First-principles data

When the reaction O-H* + AsH3 → O-AsH2* + H2 on amorphous SiO2 with a methylated surface, used as a model of SiOCH, having 2.8 Si-CH3 and 1.4 OH per square nanometer (cell footprint 1.45 nm², gas pressure set to 10 Pa) is calculated with transition-state theory on ωB97M-V//r2SCAN+rVV10 (remark: r2SCAN+rVV10 missed its lab check on sticking probabilities; one patch of a glass that a learned potential made; the slab may have a lower form), the Arrhenius activation energy of the reaction from the adsorbed state at 250 °C is 2.71 eV, the log10 of the rate constant from the adsorbed state in s⁻¹ at 250 °C is -15.2, the log10 of the reverse rate constant in s⁻¹ at 250 °C is -11.1 and the log10 of the reactive sticking coefficient at 250 °C is -26.8.